{"formula": "an extra Ru atom in silicon-rich hydrogenated amorphous silicon nitride (SiN:H) with 13% H", "case": "mean over cells' lowest sites", "xc": "PBEsol on r²SCAN geometries", "remark": "not checked against measurements; the glass is a bond-switching model", "(2+/1+) thermodynamic transition level above the valence band edge [eV]": 0.05, "(1+/0) thermodynamic transition level above the valence band edge [eV]": 0.26, "(0/1−) thermodynamic transition level above the valence band edge [eV]": 1.97}
{"formula": "HfZrO4", "sg": "P-1", "case": "interstitial As, an ordered alloy", "xc": "G0W0 from r²SCAN + r²SCAN relaxation energies", "remark": "a lower state may be missing; an unsure finite-size correction; the host's gap may be too narrow; not converged with the cell's size; not checked against measurements", "(5+/3+) thermodynamic transition level above the valence band edge [eV]": 1.13}
{"formula": "monoclinic hafnium oxide", "sg": "P2_1/c, monoclinic", "case": "Ir substituting for Hf (IrHf), M_tot = 1 μ_B at q = -4, M_tot = 0 μ_B at q = -5, metastable state at q = -5", "xc": "HSE06", "remark": "one charge is never the lowest (negative U); an unsure charge correction", "(4−/5−) thermodynamic transition level above the valence band edge [eV]": 5.26, "(4−/5−) thermodynamic transition level below the conduction band edge [eV]": 0.46}
{"formula": "4H-silicon carbide", "sg": "P6_3mc, hexagonal", "case": "Li substituting for C (LiC), 2a site, CN = 4 (Si), d_avg = 1.89 Å", "xc": "DD-RSH-CAM", "remark": "a charge may not be stable", "(3+/2+) thermodynamic transition level above the valence band edge [eV]": 1.47, "(3+/2+) thermodynamic transition level below the conduction band edge [eV]": 1.87, "(2+/1+) thermodynamic transition level above the valence band edge [eV]": 1.59, "(2+/1+) thermodynamic transition level below the conduction band edge [eV]": 1.75, "(1+/0) thermodynamic transition level above the valence band edge [eV]": 2.17, "(1+/0) thermodynamic transition level below the conduction band edge [eV]": 1.16}
{"formula": "corundum (alumina)", "case": "As substituting for Al (AsAl)", "xc": "HSE06", "remark": "the host's gap may be too narrow", "(2+/0) thermodynamic transition level above the valence band edge [eV]": 3.69, "(2+/0) thermodynamic transition level below the conduction band edge [eV]": 4.42, "(0/1−) thermodynamic transition level above the valence band edge [eV]": 6.05, "(0/1−) thermodynamic transition level below the conduction band edge [eV]": 2.06, "(1−/2−) thermodynamic transition level above the valence band edge [eV]": 6.41, "(1−/2−) thermodynamic transition level below the conduction band edge [eV]": 1.70}
{"formula": "Ni adatom on a freestanding 1T-phase SnS2 monolayer", "xc": "dielectric-dependent range-separated hybrid r²SCAN", "remark": "the defect holds the carrier little better than the perfect sheet does; a charge is only barely stable; such values missed their lab check", "(2+/1+) thermodynamic transition level above the valence band edge [eV]": 0.64, "(2+/1+) thermodynamic transition level below the conduction band edge [eV]": 2.94, "absolute (+2/+1) transition level (vacuum level = 0) [eV]": -7.38}
{"formula": "zirconium silicate (ZrSiO4)", "sg": "I4_1/amd, tetragonal", "case": "interstitial Li (Li_i)", "xc": "r²SCAN with HSE06 band edges + a polaron self-interaction correction", "remark": "a lower state may be missing; the host's gap may be too narrow", "(1+/0) thermodynamic transition level above the valence band edge [eV]": 5.29, "(1+/0) thermodynamic transition level below the conduction band edge [eV]": 1.16}
{"formula": "single Au atom adsorbed on a free-standing 2H-MoS2 monolayer at +2% biaxial strain", "xc": "HSE06", "remark": "the carrier is lower when delocalised; such values missed their lab check", "(0/1−) thermodynamic transition level above the valence band edge [eV]": 2.12, "(0/1−) thermodynamic transition level below the conduction band edge [eV]": -0.37, "absolute (0/-1) transition level (vacuum level = 0) [eV]": -4.15}
{"formula": "silicon (Si)", "case": "substitutional Hf impurity (HfSi)", "xc": "DD-RSH-CAM", "remark": "not converged with the cell's size; spin-orbit coupling matters here, and is left out; less sure for a partly filled d or f shell; a charge may not be stable", "(2+/1+) thermodynamic transition level above the valence band edge [eV]": 0.05, "(2+/1+) thermodynamic transition level below the conduction band edge [eV]": 1.04, "(1+/0) thermodynamic transition level above the valence band edge [eV]": 0.16, "(1+/0) thermodynamic transition level below the conduction band edge [eV]": 0.93}
{"formula": "beta-silicon nitride", "case": "Ga substituting for Si (GaSi), ground-state configuration in each charge state", "xc": "DD-r²SCAN", "remark": "not checked against measurements", "(0/1−) thermodynamic transition level above the valence band edge [eV]": 1.20, "linear pressure coefficient of ε(0/-1) − E_VBM [meV/GPa]": -2, "pressure coefficient of the depth of the (0/-1) charge transition level below the conduction band edge [meV/GPa]": 16}
{"formula": "zinc-blende Si0.5Ge0.5", "sg": "F-43m, cubic", "case": "interstitial H (H_i), alloy with ordered site occupancy, spin-only moment 0 μ_B at charge state +1, 1 μ_B at charge state 0, higher-energy metastable configuration at charge state 0", "xc": "r²SCAN", "remark": "one charge is never the lowest (negative U); this method missed its lab check", "(1+/0) thermodynamic transition level above the valence band edge [eV]": 0.57, "(1+/0) thermodynamic transition level below the conduction band edge [eV]": 0.21}
{"formula": "InGaZnO4", "sg": "P2/m", "case": "Al on Zn's site next to Li on Zn's site, with its cations ordered, in its lowest form at each charge", "xc": "HSE06", "remark": "not checked against measurements", "(1+/0) thermodynamic transition level above the valence band edge [eV]": 0.27, "linear pressure coefficient of ε(+1/0) − E_VBM [meV/GPa]": -27, "pressure coefficient of the depth of the (+1/0) charge transition level below the conduction band edge [meV/GPa]": 50}